compound & space group & system & functional & remark & result \\
\hline
Sn2S3Se & Cm & - & PET-MAD-S 1.6+D3(BJ) (machine-learned potential) & - & E$_{form}$ -0.55 eV/atom \\
chalcopyrite zinc tin diarsenide & I$\bar{4}$2d & substitutional nickel impurity at the tin site (Ni$_{Sn}$), 1 in 8 & GGA-PBEsol & doubtful & energy of substitution 1.21 eV \\
PtMoTi$_{3}$ & Cmcm & (0 0 1) surface plane, 4.4 Å film & GGA-PBEsol & - & electron work function 4.35 eV \\
Ti$_{2}$Hf$_{3}$Se$_{9}$Te & P3m1 & neutral titanium vacancy (V$_{Ti}$) (next to 6 Se), 45-atom cell, from the pure elements & HSE06+D3(BJ) & doubtful: it includes the strain energy of another functional's geometry & E$_{f}$ 5.11 eV \\
TaCaGe & P4/nmm & (1 0 1) surface plane, 14.3 Å film & HSE & - & electron work function 2.39 eV \\
In3PAsSb & Pm & neutral P-on-As antisite (site 2 of 2), 24-atom cell, from the pure elements & SevenNet-0 (machine-learned potential) & - & E$_{f}$ 0.13 eV \\
ThCr2Si2-type Ru$_{2}$BaAs$_{2}$ & I4/mmm & - & r²SCAN & - & density of electronic states g(E) within roughly 0.4 eV on either side of the Fermi level 0.372 states/eV per atom \\
Ga$_{3}$PdAgRhY$_{3}$ & P$\bar{6}$ & - & WC & - & theoretical E$_{g}$ 0.00 eV \\
AlY$_{4}$Se$_{2}$ & Cmcm & - & MACE-MPA-0 (machine-learned potential) & - & G$_{VRH}$ 28.02 GPa; Young's modulus (Voigt–Reuss–Hill average) 74.15 GPa; isotropic Poisson ratio (VRH) 0.323; polycrystalline longitudinal sound velocity 4.705 km s⁻¹; polycrystalline shear wave velocity 2.404 km s⁻¹; Debye temperature derived from elastic moduli 269.1 K \\
Mg2GeSiO6 & Cc & - & r²SCAN & - & m$_{e}$* 0.45 m0 \\
BiInO3 & R3c & (11-20) surface, 8.8 Å film & GGA-PBEsol & - & EA 3.87 eV \\
BaYIn2 & P4/mmm & (110) surface, 8.3 Å film & r²SCAN & - & electron work function 3.06 eV \\
AgCu9 & P4/mmm & (110) surface, 7.3 Å film & r²SCAN & - & mean nearest-neighbour distance 2.482 Å; height difference between the highest and lowest nuclei in the film 6.167 Å; minimum nearest-neighbour distance 2.451 Å \\
AlKS$_{2}$ & C2/c & (0 0 1) surface plane, 10.1 Å film & GGA-PBEsol & - & surface energy σ 0.57 J m⁻² \\
RhNbTaTi & F$\bar{4}$3m & - & GGA-PBEsol & - & single-crystal elastic constant C44 66.93 GPa; isotropic Poisson ratio (VRH) 0.329; polycrystalline longitudinal sound velocity 5.270 km s⁻¹; polycrystalline shear wave velocity 2.659 km s⁻¹; Debye temperature derived from elastic moduli 354.1 K \\
Sn$_{4}$AgPd$_{2}$ & R$\bar{3}$m & substitutional gallium impurity at the tin site (Ga$_{Sn}$) (10-fold site), 1 in 16 & optPBE-vdW & doubtful: it includes the strain energy of another functional's geometry & energy of substitution -0.04 eV \\
MnNaCs$_{2}$H$_{6}$ & P$\bar{3}$m1 & (11$\bar{2}$0) surface plane, 6.2 Å film & r²SCAN & - & largest local magnetic moment (spin contribution) 1.710 Bohr magnetons \\
AgZrHfMg & P4mm & - & r2SCAN+SOC & - & density of electronic states g(E) within roughly 0.2 eV on either side of the Fermi level 0.394 states/eV per atom; average electron speed at the Fermi level 4.946 10⁵ m/s \\
GeSiN2O & Cc & (010) surface, 11.3 Å film & MS1 & - & theoretical E$_{g}$ 2.93 eV \\
Al$_{2}$InB$_{2}$As$_{5}$ & R3m & (11$\bar{2}$0) surface plane, 7.6 Å film & BEEF-vdW & - & ionization energy 5.33 eV \\
SnNi$_{2}$Sr$_{2}$Ge$_{3}$ & Cm & - & r²SCAN & - & E$_{form}$ -0.53 eV/atom \\
dihafnium silicide & I4/mcm & substitutional copper impurity at the hafnium site (Cu$_{Hf}$), 25% Cu & r²SCAN & - & lattice parameter a 6.314 Å; c-axis length 5.191 Å; mean distance between the dopant and its 15 nearest neighbours 3.087 Å; change in cell volume per atom -6.974 % \\
Mn$_{4}$CrW & F$\bar{4}$3m & neutral manganese on the tungsten site (Mn$_{W}$), 24-atom cell & GGA-PBEsol & - & density of electronic states g(E) within roughly 0.4 eV on either side of the Fermi level 1.316 states/eV per atom; largest local magnetic moment (spin contribution) 1.606 Bohr magnetons \\
Co3PtAl4 & Im-3m & - & r²SCAN & - & density of electronic states g(E) within roughly 0.4 eV on either side of the Fermi level 0.351 states/eV per atom; spin polarization near E$_{F}$ 27.45 %; G$_{VRH}$ 101.7 GPa; Young's modulus (Voigt–Reuss–Hill average) 256.8 GPa; largest local magnetic moment (spin contribution) 0.796 Bohr magnetons; E$_{mix}$ (ref. CoAl and PtAl, both Pm$\bar{3}$m) 1.877 meV atom⁻¹ \\